Computed values

crystal	system	theory	remark	result
interstitial hydrogen at an asymmetric 70° grain boundary in hexagonal close-packed ruthenium, boundary planes (10 -6 -4 1)/(8 -6 -2 -9)	site at rank 2 of 112 in descending stability according to a machine-learned interatomic potential, solute atoms per area 0.99 nm⁻²	r2SCAN	-	shortest H-Ru distance 1.89 Å; Bader charge of the H solute -0.19 e; Voronoi volume of the H solute 9.2 Å³
CH2NH adsorbed on Ni-terminated δ-Ni2Si(100) (axes b < a < c)	-	RPBE//rev-vdW-DF2	the same calculation in rev-vdW-DF2 missed its lab check on binding energies	harmonic free energy of adsorption at 10 Pa (200 °C) 0.53 eV; harmonic free energy of adsorption at 10 Pa (300 °C) 0.80 eV; harmonic free energy of adsorption at 10 Pa (400 °C) 1.07 eV